{"compound": "Hg5SSeTe3", "space_group": "R3m", "method": "PBEsol+D3", "remark": "doubtful: it includes the strain energy of another functional's geometry", "energy of formation [eV per atom]": -0.1}
{"compound": "CsRb2I3Br6", "space_group": "C2/m", "method": "r2SCAN", "volume [Å³ per atom]": 39}
{"compound": "cubic calcium copper oxide (CaCu3O4)", "space_group": "Pm-3n", "method": "r2SCAN", "density of states within about 0.4 eV of the Fermi level [states/eV per atom]": 0.393}
{"compound": "PtV2Ge4", "space_group": "R-3m", "system": "on the lattice of PtNi2Ge4", "method": "r2SCAN", "computed band gap [eV]": 0.0}
{"compound": "CdHgSSe", "space_group": "P2221", "method": "PBE0", "computed band gap [eV]": 1.6}
{"compound": "monoclinic As3MoPRe", "space_group": "Cm", "method": "PBEsol+DMFT", "largest lasting moment of a d shell in the paramagnet [μB]": 0.044, "largest instantaneous moment of a d shell [μB]": 1.732, "mass enhancement of the quasiparticles": 1.032}
{"compound": "triclinic Ag4B4SSe6Te", "space_group": "P1", "method": "HSEsol", "computed smallest direct gap [eV]": 2.251}
{"compound": "WCoPt2", "space_group": "I4/mmm", "system": "spins alternating (110) planes", "method": "PBEsol", "computed band gap [eV]": 0.0}